DFT results

| Compound | Space group | Case | Functional | Remark | Transverse Lorentz-force magnetoresistance Δρ/ρ (mean over three axes, B × MFP = 100 T nm) [%] | Transverse Lorentz-force magnetoresistance Δρ/ρ (mean over three axes, B × MFP = 1000 T nm) [%] | Longitudinal orbital MR ratio [ρ(B) − ρ(0)]/ρ(0) at Bℓ = 100 T nm, three-axis mean [%] | Longitudinal orbital MR ratio [ρ(B) − ρ(0)]/ρ(0) at Bℓ = 1000 T nm, three-axis mean [%] |
|---|---|---|---|---|---|---|---|---|
| MnP-type IrSi | Pnma | r2SCAN structure, axes b < a < c | HSE06 + Boltzmann transport with a constant mean free path | not checked against measurements; the lattice has imaginary phonons at 295 K in one or more functionals | 0.82 | 25 | 0.30 | 9.5 |
| Lu2Zn17 | R-3m | r2SCAN structure | r2SCAN + Boltzmann transport with a constant mean free path | not checked against measurements | 4.7 | 96 | 2.5 | 34 |
| BaGeZn | No. 194 | geometry optimized at the r²SCAN level | r2SCAN + SOC + Boltzmann transport with a constant mean free path | not checked against measurements | 2.3 | 70 | 0.13 | 3.6 |
| CuAu-type BiNa | - | geometry optimized at the r²SCAN level | PBEsol + Boltzmann transport with a constant mean free path | not checked against measurements; without dispersion, so weakly bound layers or chains may lie too far apart; the lattice has imaginary phonons at 295 K in one or more functionals | 1.3 | 31 | 0.35 | 6.5 |
| LaLiSn2 | No. 63 | r2SCAN-relaxed structure, c < a < b | r2SCAN + Boltzmann transport with a constant mean free path | not checked against measurements | 3.8 | 79 | 3.2 | 44 |
| La2Ni2I | P-6m2 | r2SCAN structure | HSE06 + Boltzmann transport with a constant mean free path | not checked against measurements; without dispersion, so weakly bound layers or chains may lie too far apart | 2.2 | 49 | 0.84 | 13 |
| Au4KSn2 | No. 120 | geometry optimized at the r²SCAN level | LAK + Boltzmann transport with a constant mean free path | not checked against measurements | 4.7 | 84 | 1.7 | 24 |
| breithauptite (NiSb) | P63/mmc | r2SCAN structure | HSE06 + Boltzmann transport with a constant mean free path | not checked against measurements | 0.76 | 24 | 0.48 | 9.6 |
| Au2Y | No. 139 | geometry optimized at the r²SCAN level | PBEsol + Boltzmann transport with a constant mean free path | not checked against measurements | 0.48 | 21 | 0.27 | 13 |
| MgZn2-type LuRe2 | - | geometry optimized at the r²SCAN level | PBEsol + Boltzmann transport with a constant mean free path | not checked against measurements | 2.1 | 51 | 0.78 | 10 |
| AlNZr3 | No. 63 | relaxed using the r2SCAN functional, a the shortest axis and b the longest | r2SCAN + Boltzmann transport with a constant mean free path | not checked against measurements | 1.8 | 52 | 0.67 | 15 |
| β-LiSn | - | geometry optimized at the r²SCAN level | LAK + Boltzmann transport with a constant mean free path | not checked against measurements | 4.3 | 93 | 2.5 | 34 |
| Ge6Lu4Rh7 | No. 229 | geometry optimized at the r²SCAN level | HSE06 + Boltzmann transport with a constant mean free path | not checked against measurements | 2.3 | 51 | 1.2 | 19 |
| Cd3In | No. 221 | geometry optimized at the r²SCAN level | r2SCAN + SOC + Boltzmann transport with a constant mean free path | not checked against measurements; the lattice has imaginary phonons at 295 K in one or more functionals | 2.4 | 51 | 1.9 | 35 |
| In2IrLi | No. 225 | geometry optimized at the r²SCAN level | r2SCAN + Boltzmann transport with a constant mean free path | not checked against measurements | 0.37 | 15 | 0.32 | 11 |
| MoSi2-type Ti2Zn | - | geometry optimized at the r²SCAN level | LAK + Boltzmann transport with a constant mean free path | not checked against measurements | 0.54 | 24 | 0.19 | 8.6 |
| LuPdIn | P-62m | r2SCAN structure | r2SCAN + SOC + Boltzmann transport with a constant mean free path | not checked against measurements | 2.2 | 51 | 0.83 | 14 |
| delta-Ga | R-3m | r2SCAN structure | PBEsol + Boltzmann transport with a constant mean free path | not checked against measurements | 12 | 150 | 6.7 | 63 |
| Bi4La3Pt3 | No. 220 | geometry optimized at the r²SCAN level | LAK + Boltzmann transport with a constant mean free path | not checked against measurements; without dispersion, so weakly bound layers or chains may lie too far apart | 4.5 | 95 | 2.3 | 22 |
| Ni13In9 | C2/m | r2SCAN structure, axes b < c < a | HSE06 + Boltzmann transport with a constant mean free path | not checked against measurements | 4.5 | 87 | 2.4 | 35 |
| Heusler AlPd2Sc | No. 225 | geometry optimized at the r²SCAN level | LAK + Boltzmann transport with a constant mean free path | not checked against measurements; the lattice has imaginary phonons at 295 K in one or more functionals | 0.85 | 25 | 0.25 | 6.7 |
| La2MgNi2 | No. 127 | geometry optimized at the r²SCAN level | r2SCAN + SOC + Boltzmann transport with a constant mean free path | not checked against measurements | 2.3 | 53 | 1.1 | 21 |
| Cs3Cu8Se6 | C2/m | r2SCAN structure, axes b < c < a | LAK + Boltzmann transport with a constant mean free path | not checked against measurements | 2.8 | 64 | 2.7 | 50 |
| CdPPt5 | No. 123 | geometry optimized at the r²SCAN level | PBEsol + Boltzmann transport with a constant mean free path | not checked against measurements | 1.4 | 33 | 0.43 | 13 |